First-principles data

1. Cl$_{4}$H$_{3}$Rb (R$\bar{3}$c, No. 167): DFT (r2SCAN) nearest neighbours (H–Cl) 1.34 Å, nearest neighbours (Rb–Cl) 3.34 Å
2. MoPd$_{6}$Pt$_{2}$ (C2/m, No. 12): DFT (r2SCAN) nearest neighbours (Pd–Pt) 2.69 Å, nearest neighbours (Mo–Pd) 2.72 Å, nearest neighbours (Pd–Pd) 2.74 Å